First-principles data

We ran r2SCAN with HSE06 band edges on a chlorine dopant on an oxygen site in kyanite (Al2SiO5) (2i site at (0.32, 0.12, 0.32)) (remark: further charges may be stable) and found that its (1+/1-) level relative to the valence band maximum is 6.97 eV and its (1+/1-) level's depth below the conduction band minimum is 0.73 eV.
We ran r2SCAN on zinc gallium oxide (Imma) and found that its E_f is -1.96 eV atom⁻¹.
When a (010) slab of Tl4Ta2S11 (P-1) (S-terminated, with Tl (out of TlS), S, S, S (out of TlS), Ta and S beneath) is calculated with r2SCAN+rVV10, the average surface stress (fxx + fyy)/2 (positive in tension) is 0.0 N/m.
When a (001) slab of tetragonal lanthanum oxide fluoride (terminated by a half-occupied layer of F, with La beneath, from the bulk band edges) is calculated with r2SCAN, the conduction band minimum below the vacuum level is 1.89 eV.
When interstitial oxygen in Ba4Ti3O10 (Fmm2) is calculated with r2SCAN with HSE06 band edges, the zero-phonon line (ZPL) for hole capture at q = -2 is 2.00 eV, the structural relaxation energy after a defect of charge -2 captures a hole is 0.82 eV, the mean phonon energy Eph for capture of a hole by the -2 charge state is 42 meV, the Huang–Rhys factor S (lower bound, hole capture, q = -2) is 19.7, the classical hole capture barrier (q = -2) is 0.42 eV and the Eem (radiative h⁺ capture, initial charge -2) is 1.18 eV.
We ran r2SCAN on a (010) slab of TaNiB (Cmcm) (Ni-terminated, with Ta beneath) and found that its E_surf is 3.04 J m-2.
When a (10-12) slab of SrCd2Sb2 (P-3m1) (terminated by a half-occupied layer of Sr, with Cd beneath, from the bulk band edges) is calculated with r2SCAN+rVV10, the conduction band minimum below the vacuum level is 3.06 eV.
When diffusion of interstitial chlorine in bixbyite indium sesquioxide (charge state -1) is calculated with RPA+ on HSE06's orbitals (remark: this method missed its lab check), the Em (3D) is 2.00 eV.